First-principles data

We ran DD-PBE0 on HSE06 geometries on the B<sub>Si</sub>-Fe<sub>i</sub> associate in diamond cubic Si (charge +1, spin 2, about Cs symmetry, nucleus: Fe with 1 B at 2.17 Å and 9 Si at 2.44 to 2.87 Å, part of the defect and with the most spin) and found that its N↑ − N↓ in the atom's Voronoi cell is 2.649 electrons.